Calculated properties

- InIr2Y2 in Immm, No. 71, biaxial ε_∥ = -1.5%, (100) plane: GGA-PBEsol cell volume per atom 20.6 A^3/atom
- Al3ScSi2O10 in Pnn2, No. 34: GGA-PBEsol cell volume per atom 11.4 A^3/atom